Computed values

Compound & System & Method & Remark & Result \\
\hline
polar orthorhombic (Pca21) HfO2 with Zr on 50% of the cation sites & stress-free, one quasi-random Hf16Zr16O64 cell & r2SCAN+rVV10 & - & V/N$_{cation}$ 33.49 Å³; average polar distortion amplitude per anion, measured from the fluorite positions 0.288 Å \\
aqueous [ScF5(H2O)]²⁻ & octahedral, singlet & ωB97M-V/SMD//B3LYP-D4 with no outer waters & - & highest occupied orbital eigenvalue ε$_{H}$ -11.091 eV; energy of the lowest unoccupied molecular orbital (which may be diffuse) 0.857 eV; solvation energy from a continuum solvent model -929.3 kJ mol⁻¹; total dipole moment (COM origin) 8.48 D \\
H interstitial in low-density amorphous InGaZnO$_{4}$ (5.24 g/cm³) & - & r2SCAN & a learned potential made the glass; not checked against measurements; the RPA puts such levels lower in energy & SD over samples of ε(+1/-1) (most stable site for each charge, hydride only at q = -1) 0.11 eV \\
hydroxylated monoclinic ZrO2(-111), with 4.5 bridging OH per nm² & O atom (in C7H12NOZr; bonded to H and Zr, and to Zr of the surface) of the adsorbed product of the step O-Zr(C5H5)(NMe2)2* + H2O → O-Zr(C5H5)(NMe2)(OH)* + HNMe2 (earlier: ZrCp(NMe2)3 binds at O-H and loses NMe2 as HNMe2), coverage 0.75 per nm² & r2SCAN ΔSCF on r2SCAN+rVV10 geometries & its lab check passed, but had no case like this; the product may have lower forms & O 1s binding energy (referenced to the vacuum level of the adsorbate-free surface, calibrated to one measured line) 536.66 eV; binding energy offset of the oxygen 1s photoemission peak from the substrate's own peak 2.00 eV; initial-state part of BE(O 1s) − BE(substrate O 1s) 0.95 eV; O 1s final-state shift vs. the substrate line 1.05 eV \\